At the MS2 level, fluorite-type PtIn₂ shows a density of states N(E) averaged over approximately EF ± 0.2 eV of 0.372 states/eV per atom and a ⟨vF⟩ of 11.60 10⁵ m/s.